With DFT (r2SCAN), we obtain for AcN₂ [C2/c] a states at Fermi level with spin-orbit coupling of 0.55 per eV per atom.

Calculations on BaZnIn₂Sn [Imm2] with DFT (r2SCAN) yield a states at Fermi level with spin-orbit coupling of 0.26 per eV per atom.

With r²SCAN+rVV10, we obtain for CsCdAmTe₃ [Cmcm] a states at Fermi level with spin-orbit coupling of 0.50 per eV per atom.

Calculations on ZrTa₃Nb₄ [P4/mmm] with DFT (r2SCAN) yield a states at Fermi level with spin-orbit coupling of 1.53 per eV per atom and a cohesive energy with spin-orbit coupling of 6.64 eV/atom.

Calculations on Sr₂Rh₄CuSb₃ [P4̄m2] with DFT (r2SCAN) yield a states at Fermi level with spin-orbit coupling of 0.62 per eV per atom.

With DFT (r2SCAN), we obtain for La₂Pd₃InSn₄ [P4̄m2] a states at Fermi level with spin-orbit coupling of 0.36 per eV per atom.

Calculations on SrZn₂Sb₂ [P3̄m1] with r²SCAN+rVV10 yield a states at Fermi level with spin-orbit coupling of 0.013 per eV per atom.

Calculations on Pd2AgAu [Imma] with DFT (r2SCAN) yield a states at Fermi level with spin-orbit coupling of 0.50 per eV per atom.

With DFT (r2SCAN), we obtain for Ca₅Pt₂Au₂ [Cmce] a states at Fermi level with spin-orbit coupling of 0.47 per eV per atom.

Calculations on Au3Al [C2/m] with DFT (r2SCAN) yield a states at Fermi level with spin-orbit coupling of 0.25 per eV per atom.

Calculations on Mg₂CuAu₃ [Cmmm] with DFT (r2SCAN) yield a states at Fermi level with spin-orbit coupling of 0.27 per eV per atom.

With DFT (r2SCAN), we obtain for NaEuPt₂P₂ [P6₃/mmc] a states at Fermi level with spin-orbit coupling of 0.88 per eV per atom.

Calculations on Mg₃Au₁₂Ga [P4/mmm] with DFT (r2SCAN) yield a states at Fermi level with spin-orbit coupling of 0.32 per eV per atom.

Calculations on RbPu₃Br₈ [Pm3̄m] with r²SCAN+rVV10 yield a states at Fermi level with spin-orbit coupling of 1.10 per eV per atom.

With DFT (r2SCAN), we obtain for CaAg₂TeSe₄ [Imma] a states at Fermi level with spin-orbit coupling of 0.17 per eV per atom.

Calculations on FrHgAmSe₃ [Cmcm] with r²SCAN+rVV10 yield a states at Fermi level with spin-orbit coupling of 0.48 per eV per atom.